According to HSE06 hybrid DFT, the (010) surface of Sr2ScBiO6 in P21/c (5.8 Å film) has a VBM depth below vacuum of 5.94 eV. At the DFT (PBEsol) level, the (10-10) ScPt₂Zn surface in P6₃/mmc (11.1 Å film) shows an average DOS within approximately ±0.2 eV of the Fermi level of 0.475 states/eV per atom. According to vdW-DF2, CaSnS₂ in P4/mmm has a Voigt–Reuss–Hill shear modulus of 30.45 GPa, a polycrystalline Young's modulus (Hill) of 76.07 GPa, an elastic stiffness constant C11 of 92.48 GPa, an elastic stiffness constant C12 of 38.73 GPa, an elastic stiffness constant C13 of 20.63 GPa and an elastic stiffness constant C33 of 109.8 GPa. According to DFT (PBEsol), a film with its surfaces parallel to the (001) planes of HfGe (about 10 Å thick, with Pb for the outermost Ge) has an average DOS within approximately ±0.2 eV of the Fermi level of 0.626 states/eV per atom. According to r2SCAN meta-GGA, the (110) VAu₃ surface in P4/nmm (6.6 Å film) (remark: doubtful) has a net magnetic moment μ of 0.33 μB per atom. At the HSE12 level, the (001) rock-salt yttrium antimonide surface in Fm-3m (9.2 Å film) shows an average DOS within approximately ±0.2 eV of the Fermi level of 0.025 states/eV per atom. According to DFT (PBEsol), a Br substitutional on S (BrS) (5-fold site) in Sc₃S₄ in P-1 (1 in 16) has a substitutional energy of 1.13 eV. According to DFT-LDA, TiAu₉ in C2/m has a calculated band gap Eg of 0.00 eV.